Simulation summary

DFT-r2SCAN run on Mg3SeS2 (P-3m1, trigonal), (01-12)-oriented surface finished: γ_surf = 0.45 J/m2